Calculated properties

## La4BiO4I (space group Cmmm)
r2SCAN meta-GGA results
enthalpy of formation: -3.10 eV/atom

## CdSnSb2 (space group P21/c)
r²SCAN+rVV10 results
enthalpy of formation: 0.06 eV/atom

## La3Pd7Ge4 (space group C2/m)
r2SCAN meta-GGA results
enthalpy of formation: -0.85 eV/atom

## Fe3Ni2CuSi12 (space group P4/mmm)
r2SCAN meta-GGA results
enthalpy of formation: -0.21 eV/atom

## tetragonal OsGa2 (space group I4/mmm)
r²SCAN+rVV10 results
enthalpy of formation: -0.19 eV/atom

## KCuTe (space group P63/mmc)
optB86b-vdW results
enthalpy of formation: -0.60 eV/atom

## tetragonal MgCd2ZnTe4 (space group I-4)
HSEsol results
enthalpy of formation: -0.66 eV/atom

## rhombohedral CuRuO3 (space group R-3m)
r²SCAN+U results
enthalpy of formation: -0.77 eV/atom

## orthorhombic La2V2Ge3 (space group Cmcm)
r2SCAN meta-GGA results
enthalpy of formation: -0.60 eV/atom

## KCr2OF5 (space group P4/mmm)
r²SCAN+U results
enthalpy of formation: -2.85 eV/atom

## triclinic Rh2ZrS5 (space group P-1)
r²SCAN+rVV10 results
enthalpy of formation: -0.93 eV/atom

## GaTi3N4 (space group P3m1), no spin
r2SCAN meta-GGA results
enthalpy of formation: -1.47 eV/atom

## rhombohedral YAu3O6 (space group R-3m)
r2SCAN meta-GGA results
enthalpy of formation: -1.01 eV/atom

## monoclinic Pb2TiO6 (space group C2/c)
r²SCAN+rVV10 results
enthalpy of formation: -1.76 eV/atom

## Cu6In (space group P4/mmm)
r2SCAN meta-GGA results
enthalpy of formation: 0.01 eV/atom

## tetragonal SrRu2Sb2 (space group I4/mmm)
r2SCAN meta-GGA results
enthalpy of formation: -0.51 eV/atom